Simulation summary

formula; system; theory; remark; ²⁷Al isotropic hyperfine coupling constant [MHz]; axial part b of the aluminum-27 hyperfine interaction (A∥ = A_iso + 2b) [MHz]
AlN; V_{N}-H_{i} associate, charge +1, spin 1/2, about C1 symmetry, nucleus: Al with 4 N at 1.88 to 1.90 Å, 3.02 Å from the atom with the most spin; PBEsol on HSE06 geometries; "this charge is never the stable one; the isotropic part lacks core polarization"; 17.4; 1.03